When Ge-doped polar orthorhombic ZrO2 (Pca2₁) with Ge on 6.25% of cation sites ((001) film at -1% biaxial strain, one quasi-random Zr30Ge2O64 cell) is calculated with r2SCAN+rVV10, the mean Bader charge on Ge atoms is 2.52 e, the mean Bader charge on Zr atoms is 2.69 e and the mean Bader charge on O atoms is -1.34 e.